Crystal & Case & Method & Remark & Theoretical bandgap (counting any defect levels) [eV] \\
\hline
rs-Zn0.67Mg0.33O with 12.5% Sc and 6.25% charge-compensating vacancies on the cation sites & 0 GPa, Zn23Mg16Sc6O48 quasirandom supercell, single configuration & r2SCAN+rVV10 & the same calculation in HSE06 missed its lab check & 2.79 \\